DFT results

[DFT (r2SCAN)] AgHgVO4 (Pc, #7): K0 = 46 GPa
[DFT (PBE)] Ti2B2N (R-3m, #166), non-spin-polarized: K0 = 261 GPa
[DFT (r2SCAN)] ScNiAl2 (Cmcm, #63): K0 = 114 GPa
[DFT (PBE)] C14 Laves phase SmRu2: K0 = 160 GPa